Compound, Space group, Case, Functional, Remark, Result, measured
K2Ag2SeTe, P-6m2, -, MACE-MPA-0 (machine-learned potential), -, elastic stiffness c44 8.60 GPa; Poisson's ratio (Hill) 0.260; longitudinal sound velocity v_l (polycrystalline) 2.941 km/s; shear sound speed (polycrystalline) 1.675 km/s; Debye temperature derived from elastic moduli 176.3 K, -
Cu2HgSiSe4, I-42m, -, PET-OMAD-S (machine-learned potential), -, elastic stiffness c44 32.71 GPa; Poisson's ratio (Hill) 0.346; longitudinal sound velocity v_l (polycrystalline) 3.923 km/s; shear sound speed (polycrystalline) 1.903 km/s; Debye temperature derived from elastic moduli 227.1 K, -
intermetallic MnFe2Co, I4/mmm, -, MEAM (force field), -, elastic stiffness c44 94.29 GPa; Poisson's ratio (Hill) 0.352; longitudinal sound velocity v_l (polycrystalline) 5.730 km/s; shear sound speed (polycrystalline) 2.736 km/s; Debye temperature derived from elastic moduli 403.8 K, -
intermetallic TiFe3Al2, P4/mmm, -, EAM (force field), -, elastic stiffness c44 65.16 GPa; Poisson's ratio (Hill) 0.320; longitudinal sound velocity v_l (polycrystalline) 4.966 km/s; shear sound speed (polycrystalline) 2.555 km/s; Debye temperature derived from elastic moduli 355.5 K, -
In3GaP3Sb, R3m, -, GGA-PBEsol, -, elastic stiffness c44 27.52 GPa; Poisson's ratio (Hill) 0.284; empirically predicted hardness H_V 4.731 GPa; longitudinal sound velocity v_l (polycrystalline) 4.559 km/s; shear sound speed (polycrystalline) 2.505 km/s; Debye temperature derived from elastic moduli 280.1 K, -
Al4NP2As, P-4m2, -, GFN1-xTB (tight binding), -, elastic stiffness c44 39.28 GPa; Poisson's ratio (Hill) 0.305; empirically predicted hardness H_V 4.960 GPa; longitudinal sound velocity v_l (polycrystalline) 6.437 km/s; shear sound speed (polycrystalline) 3.408 km/s; Debye temperature derived from elastic moduli 425.0 K, -
yttrium cobalt copper carbide (Y2CoCuC), P4/mmm, -, PET-OMat-S (machine-learned potential), -, elastic stiffness c44 35.69 GPa; Poisson's ratio (Hill) 0.275; longitudinal sound velocity v_l (polycrystalline) 5.611 km/s; shear sound speed (polycrystalline) 3.124 km/s; Debye temperature derived from elastic moduli 398.5 K, -
intermetallic ZrPtPdMg, F-43m, -, GGA-PBEsol, -, elastic stiffness c44 59.98 GPa; Drude plasma energy ħω_p averaged over directions 5.380 eV; ρ × λ (directional average) 9.497 10⁻¹⁶ Ω m²; Poisson's ratio (Hill) 0.381; longitudinal sound velocity v_l (polycrystalline) 4.449 km/s; shear sound speed (polycrystalline) 1.952 km/s, -
intermetallic WTiPd4, P4/mmm, -, PET-OMAD-S (machine-learned potential), -, elastic stiffness c44 93.51 GPa; Poisson's ratio (Hill) 0.332; longitudinal sound velocity v_l (polycrystalline) 4.907 km/s; shear sound speed (polycrystalline) 2.460 km/s; Debye temperature derived from elastic moduli 334.5 K, -
intermetallic ZrCuIn5, P4/mmm, -, PET-MAD-S 1.6 (machine-learned potential), -, elastic stiffness c44 13.68 GPa; Poisson's ratio (Hill) 0.380; longitudinal sound velocity v_l (polycrystalline) 3.421 km/s; shear sound speed (polycrystalline) 1.503 km/s; Debye temperature derived from elastic moduli 180.9 K, -
Al3N2P, I-4m2, -, PET-OMAD-S (machine-learned potential), -, elastic stiffness c44 92.99 GPa; Poisson's ratio (Hill) 0.297; empirically predicted hardness H_V 10.17 GPa; longitudinal sound velocity v_l (polycrystalline) 8.915 km/s; shear sound speed (polycrystalline) 4.793 km/s; Debye temperature derived from elastic moduli 674.0 K, -
platinum germanide (PtGe2), Fm-3m, -, GGA-PBEsol, -, elastic stiffness c44 12.16 GPa; Drude plasma energy ħω_p averaged over directions 6.207 eV; ρ × λ (directional average) 10.96 10⁻¹⁶ Ω m²; Poisson's ratio (Hill) 0.447; longitudinal sound velocity v_l (polycrystalline) 3.790 km/s; shear sound speed (polycrystalline) 1.175 km/s, -
intermetallic FeCoAl2, Fm-3m, at a pressure of 10 GPa, r²SCAN, -, elastic stiffness c44 182.0 GPa; Poisson's ratio (Hill) 0.226; longitudinal sound velocity v_l (polycrystalline) 8.384 km/s; shear sound speed (polycrystalline) 4.986 km/s; Debye temperature derived from elastic moduli 742.8 K, -
intermetallic Ta3Co2Cu, P-3m1, -, EAM (force field), -, elastic stiffness c44 36.02 GPa; Poisson's ratio (Hill) 0.364; longitudinal sound velocity v_l (polycrystalline) 4.326 km/s; shear sound speed (polycrystalline) 2.002 km/s; Debye temperature derived from elastic moduli 277.9 K, -
intermetallic Nb5Ni, P4/mmm, -, PET-OMat-S (machine-learned potential), -, elastic stiffness c44 17.23 GPa; Poisson's ratio (Hill) 0.438; longitudinal sound velocity v_l (polycrystalline) 4.930 km/s; shear sound speed (polycrystalline) 1.637 km/s; Debye temperature derived from elastic moduli 215.2 K, -
intermetallic GdInAl3, I4mm, -, HSE, not the ground state, elastic stiffness c44 -36.50 GPa; highest spin moment of any atom 7.255 Bohr magnetons, -
intermetallic Cu4Zn2Al, I4/mmm, -, MACE-MPA-0 (machine-learned potential), -, elastic stiffness c44 61.25 GPa; Poisson's ratio (Hill) 0.349; longitudinal sound velocity v_l (polycrystalline) 4.502 km/s; shear sound speed (polycrystalline) 2.167 km/s; Debye temperature derived from elastic moduli 299.9 K, -
InGaAl2O6, R-3, -, PET-OMAD-S (machine-learned potential), -, elastic stiffness c44 57.71 GPa; Poisson's ratio (Hill) 0.276; longitudinal sound velocity v_l (polycrystalline) 7.397 km/s; shear sound speed (polycrystalline) 4.112 km/s; Debye temperature derived from elastic moduli 620.6 K, -
InGaSe3, P63/mmc, -, vdW-DF3-opt2, -, elastic stiffness c44 24.92 GPa; Poisson's ratio (Hill) 0.380, -
spinel ZnSc2O4, -, -, GGA-PBEsol, -, elastic stiffness c44 91.10 GPa; Poisson's ratio (Hill) 0.295; longitudinal sound velocity v_l (polycrystalline) 7.723 km/s; shear sound speed (polycrystalline) 4.166 km/s; Debye temperature derived from elastic moduli 609.3 K, -
SrCaPI, R3m, -, PET-OMAD-S (machine-learned potential), -, elastic stiffness c44 17.79 GPa; Poisson's ratio (Hill) 0.242; longitudinal sound velocity v_l (polycrystalline) 3.834 km/s; shear sound speed (polycrystalline) 2.238 km/s; Debye temperature derived from elastic moduli 235.6 K, -
barium lanthanum zinc silicide (BaLaZn2Si2), P-3m1, -, SevenNet-l3i5 (machine-learned potential), -, elastic stiffness c44 19.80 GPa; Poisson's ratio (Hill) 0.313; longitudinal sound velocity v_l (polycrystalline) 4.102 km/s; shear sound speed (polycrystalline) 2.140 km/s; Debye temperature derived from elastic moduli 244.9 K, -
La4N3, I4/mmm, -, SevenNet-0 (machine-learned potential), -, elastic stiffness c44 31.32 GPa; Poisson's ratio (Hill) 0.349; longitudinal sound velocity v_l (polycrystalline) 4.384 km/s; shear sound speed (polycrystalline) 2.109 km/s; Debye temperature derived from elastic moduli 255.0 K, -
aluminum nitride (AlN), P4_2/mnm, -, PET-OMAD-S (machine-learned potential), -, elastic stiffness c44 100.9 GPa; Poisson's ratio (Hill) 0.285; empirically predicted hardness H_V 13.89 GPa; longitudinal sound velocity v_l (polycrystalline) 9.894 km/s; shear sound speed (polycrystalline) 5.429 km/s; Debye temperature derived from elastic moduli 812.7 K, "AlN (P63mc): Vickers hardness = 12 GPa (ceramic, hot-pressed), longitudinal speed of sound = 10.4 km/s, transverse speed of sound = 6.27 km/s (ceramic, density 3.23 g/cm3), Debye temperature = 1150 K (298 K); AlN (wurtzite, P63mc): Poisson's ratio = 0.239"
intermetallic Li3ScBi2, P-3m1, -, PET-OMat-S (machine-learned potential), -, elastic stiffness c44 26.04 GPa; Poisson's ratio (Hill) 0.235; longitudinal sound velocity v_l (polycrystalline) 3.368 km/s; shear sound speed (polycrystalline) 1.983 km/s; Debye temperature derived from elastic moduli 235.8 K, -
Cd5MgSSe5, R3, -, PET-MAD-S 1.6 (machine-learned potential), -, elastic stiffness c44 11.05 GPa; Poisson's ratio (Hill) 0.369; longitudinal sound velocity v_l (polycrystalline) 3.693 km/s; shear sound speed (polycrystalline) 1.682 km/s; Debye temperature derived from elastic moduli 186.5 K, -
MgZrAg, P4/nmm, -, EAM (force field), doubtful: it relaxed to a cell whose proportions differ from the given one's by over 8%, elastic stiffness c44 49.86 GPa; Poisson's ratio (Hill) 0.376; longitudinal sound velocity v_l (polycrystalline) 3.979 km/s; shear sound speed (polycrystalline) 1.773 km/s; Debye temperature derived from elastic moduli 215.8 K, -
calcium thallium tin selenide (CaTl2SnSe4), I-42m, -, GGA-PBEsol, -, elastic stiffness c44 -1.11 GPa, -
scandium yttrium nitride (Sc5Y3N8), P4mm, -, GGA-PBEsol, -, elastic stiffness c44 141.0 GPa; Poisson's ratio (Hill) 0.201; longitudinal sound velocity v_l (polycrystalline) 8.538 km/s; shear sound speed (polycrystalline) 5.223 km/s; Debye temperature derived from elastic moduli 741.0 K, -
Al6P4AsSb, P3m1, -, GGA-PBEsol, -, elastic stiffness c44 31.07 GPa; Poisson's ratio (Hill) 0.282; empirically predicted hardness H_V 5.916 GPa; longitudinal sound velocity v_l (polycrystalline) 6.537 km/s; shear sound speed (polycrystalline) 3.604 km/s; Debye temperature derived from elastic moduli 425.9 K, -
calcium zinc chloride (CaZnCl4), I4_1/a, -, PET-MAD-S 1.6 (machine-learned potential), -, elastic stiffness c44 12.90 GPa; highest phonon frequency at q = 0 for the cell used in the calculation 298.8 1/cm; Poisson's ratio (Hill) 0.332; longitudinal sound velocity v_l (polycrystalline) 4.687 km/s; shear sound speed (polycrystalline) 2.353 km/s; Debye temperature derived from elastic moduli 274.9 K, -
intermetallic HfScZn2, Fm-3m, -, GGA-PBEsol, -, elastic stiffness c44 81.39 GPa; Drude plasma energy ħω_p averaged over directions 3.304 eV; ρ × λ (directional average) 14.20 10⁻¹⁶ Ω m²; Poisson's ratio (Hill) 0.296; longitudinal sound velocity v_l (polycrystalline) 4.496 km/s; shear sound speed (polycrystalline) 2.420 km/s, -